Simulation summary

- C26H24CuF2N4O8 (space group #2): r2SCAN+rVV10 valence-band separation E_v1 − E_v2 within the VBM spin channel 0.58 eV, energy separation between the spin-up and spin-down valence-band maxima 0.32 eV